First-principles data

r²SCAN predicts that Ti5VGa2 in P-4m2, no. 115 has a magnetic moment per atom of 0.00 μB/atom.
r²SCAN predicts that NbMoPt6 in Pmm2, no. 25 (remark: metallic, and in good metals electrons carry most of the heat) has a Pugh's ratio B/G of 2.79, a longitudinal elastic wave velocity (vl) of 4.76 km/s, a shear-wave speed cs of 2.34 km/s, a vm of 2.63 km/s, a Debye temperature of 315 K and a minimum phonon thermal conductivity of 0.85 W/(m K).